Simulation summary

PBE predicts that trigonal GaYN₂ (P3m1, trigonal) has a volume of 15.1 Å³ per atom.